| Compound | Space group | System | Theory | Result |
|---|---|---|---|---|
| As4Ga3In4Sb3 | R3m, rhombohedral | -1% (0001) biaxial strain | MACE-MPA-0 (machine-learned potential) | energy relative to the unstrained structure 1.917 meV atom⁻¹; average in-plane normal stress (+ tensile, − compressive) -1.047 GPa |
| In3Ru | P4_2/mnm, tetragonal | +2% (110) biaxial strain | PET-OMat-S+D3(BJ) (machine-learned potential) | energy relative to the unstrained structure 8.868 meV atom⁻¹; average in-plane normal stress (+ tensile, − compressive) 3.079 GPa |
| Se8SnTa2Zr | P2/m, monoclinic | +1% uniaxial strain parallel to [010] | rev-vdW-DF2 | energy relative to the unstrained structure 0.612 meV atom⁻¹; uniaxial normal stress (compression negative) 0.832 GPa |
| O6ThTiZr | Cm, monoclinic | +0.8% uniaxial strain parallel to [100] | DFT-r2SCAN | energy relative to the unstrained structure 0.456 meV atom⁻¹; uniaxial normal stress (compression negative) 1.293 GPa |